Calculations on substitutional Au on the Ca site (AuCa) in Ca2Ta2O7 (space group Fd-3m, cubic) (1/8 substitution) with TASK yield a total magnetic moment per cell of 1 μ_B and a maximum atom-resolved spin moment of 0.596 μ_B.